DFT results

Al7BN8 (Cm), Pd on B's site, an ordered alloy / DFT-r2SCAN / shortest Pd–N bond length, q = +2: 2.02 angstrom / Pd off-site displacement, q = +2: 0.25 angstrom / shortest Pd–N bond length, q = +1: 2.05 angstrom / Pd off-site displacement, q = +1: 0.23 angstrom / shortest Pd–N bond length, q = -2: 2.18 angstrom / Pd off-site displacement, q = -2: 0.24 angstrom
Si<sub>2</sub>CN<sub>4</sub> (Aea2), Pd substitutional on Si / DFT-r2SCAN / shortest Pd–N bond length, q = +1: 1.96 angstrom / Pd off-site displacement, q = +1: 0.37 angstrom / shortest Pd–N bond length, q = 0: 2.00 angstrom / Pd off-site displacement, q = 0: 0.42 angstrom / shortest Pd–N bond length, q = -1: 2.01 angstrom / Pd off-site displacement, q = -1: 0.49 angstrom
ScAl7N8 (Cm), Pd on Sc's site, an ordered alloy / DD-RSH-CAM / shortest Pd–N bond length, q = +3: 1.90 angstrom / Pd off-site displacement, q = +3: 0.03 angstrom / shortest Pd–N bond length, q = +2: 1.93 angstrom / Pd off-site displacement, q = +2: 0.05 angstrom / shortest Pd–N bond length, q = +1: 1.98 angstrom / Pd off-site displacement, q = +1: 0.01 angstrom